First-principles data

We ran r2SCAN+rVV10 on monoclinic In5O5(OH)Cl4 in P2_1/m and found that its volume is 17.4 Å³/atom. When CaSiF6 in P-31c is calculated with r2SCAN meta-GGA, the volume is 12.9 Å³/atom.